The ligand transfer F* + BF2Cl → Cl* + BF3, which hands Cl to a top Li atom (originally bonded to 5 F) on LiF (100) surface (1.18 nm² surface cell) was studied in r²SCAN+rVV10 (remark: the product has a lower form), where its bond length of the newly formed Cl–Li bond in the product state equals 2.31 Å.